Within SCAN+rVV10, a P substitutional on N (next to 5 Sc and 1 Ti) in N3Sc2Ti (space group I4/mmm) (sublattice concentration 1/15) is found to have a DOS near E_F (about ±0.4 eV) of 0.236 states/eV per atom.

Within HSE06, a neutral Ru vacancy (next to 4 Al, 1 Ta and 3 Ti) in Al3Ru6Ta2Ti (space group P-3m1) (36-atom supercell, referenced to the pure elements) (remark: doubtful: it includes the strain energy of another functional's geometry) is found to have a formation enthalpy of 3.5 eV.

Within r2SCAN+SOC, CuPd2Ta (space group I4/mmm) is found to have a DOS near E_F (about ±0.2 eV) of 0.471 states/eV per atom and a mean Fermi speed of 2.643 10⁵ m/s.

Within PET-OMAD-S (machine-learned potential), the (110) surface plane of ordered Mg0.75Zn0.25Au (space group P4/mmm) (film thickness 4.6 Å) is found to have a γ_surf of 0.9 J/m2.

The (001) surface plane of ordered Hf0.8Ti0.2N (space group I4/m) (film thickness 4.5 Å) was studied in r2SCAN+SOC (remark: doubtful: it includes the strain energy of another functional's geometry), where its γ_surf equals 1.6 J/m2.

Within HSE06, the (10-10) surface plane of CHf2Tl MAX phase (film thickness 11.5 Å) is found to have a calculated bandgap of 0.0 eV.

CPbSn2 (space group Pmn2_1) was studied in OFR2, where its DOS near E_F (about ±0.4 eV) equals 0.402 states/eV per atom.

Within r2SCAN, F6SrZn2 (space group P-31m) is found to have an atomic volume of 14 A^3/atom.